When a surface Ta atom (bonded to 10 Ta, and to O of the adsorbate; 0.1 Å above the adsorbate-free surface's top heavy atom; Ta-Ta 2.76 to 3.51 Å, Ta-adsorbate O 2.44 Å) beside intact adsorbed hexafluoroacetylacetone (enol) on bare (110)-oriented tantalum surface (at a coverage of 0.81/nm²) is calculated with RPBE ΔSCF on r2SCAN+rVV10 geometries (remark: its lab check passed, but had no case like this), the Ta 4f7/2 binding energy (referenced to the Fermi level, calibrated to one measured line) is 22.03 eV and the E$_B$(Ta 4f7/2) − E$_B$(substrate Ta 4f7/2) is 0.47 eV.

When a surface Ta atom (bonded to 3 N, and to 2 C, O and Mo of the adsorbate; level with the adsorbate-free surface's top heavy atom) beside reacted Mo(CO)6 (split into C5MoO5 (on Ta) and CO (on Ta)) on bare θ-TaN(0001), ending in Ta (coverage 1.12 per nm²) is calculated with r2SCAN ΔSCF on r2SCAN+rVV10 geometries (remark: its lab check passed, but had no case like this; the surface is metastable, as it has a lower form; its calibration, in a metal, may not carry over; other products may be lower), the Ta 4f7/2 binding energy (referenced to the Fermi level, calibrated to one measured line) is 23.36 eV.